* bare (0001)-oriented ruthenium surface, Cl atom (bonded to 3 Ru of the surface; one of 2 alike) of reacted Cl2 (split into 2 × Cl (on Ru)), surface coverage 0.99 nm⁻²: RPBE ΔSCF on r2SCAN+rVV10 geometries (remark: other products may be lower) core-level Cl 2p3/2 binding energy (from the Fermi level, calibrated to one measured line) 198.91 eV
* amorphous InGaZnO4 with 6.9 OH per nm², Cl atom (bonded to Si; Cl-Si 2.15 Å) of intact adsorbed SiHCl3, coverage 0.86 per nm²: HSE06 ΔSCF on r2SCAN+rVV10 geometries (remark: its lab check passed, but had no case like this; one small patch, and a learned potential made the glass; the surface is metastable, as it has a lower form; at best metastable, as a reacted form is lower; a bond of the surface opens) core-level Cl 2p3/2 binding energy (from the vacuum level of the adsorbate-free surface, calibrated to one measured line) 203.52 eV
* TiO2(110) (rutile, clean surface), Cl atom (in Cl3Hf; bonded to Hf) of the adsorbed product of the step HfCl4 → HfCl3* + Cl*, surface coverage 0.87 nm⁻²: r2SCAN ΔSCF on r2SCAN+rVV10 geometries (remark: its lab check passed, but had no case like this; the product may have lower forms) core-level Cl 2p3/2 binding energy (from the vacuum level of the adsorbate-free surface, calibrated to one measured line) 204.31 eV
* bare m-HfO2(-111) surface, Cl atom (in Cl3Hf; bonded to Hf) of the adsorbed product of the step HfCl4 → HfCl3* + Cl*, surface coverage 0.76 nm⁻²: HSE06 ΔSCF on r2SCAN+rVV10 geometries (remark: its lab check passed, but had no case like this; the product may have lower forms) core-level Cl 2p3/2 binding energy (from the vacuum level of the adsorbate-free surface, calibrated to one measured line) 204.39 eV